Computed values

crystal	space group	system	theory	maximum first-shell bond length around selenium [Å]	average lateral strain [%]
orthorhombic Na2MgSe2	Ibam	-2.4% uniaxial deformation along [001]	GGA-PBEsol	3.237	0.517
orthorhombic BaNiOSe	Cmcm	+1% uniaxial deformation along [100]	GGA-PBE	2.361	-0.310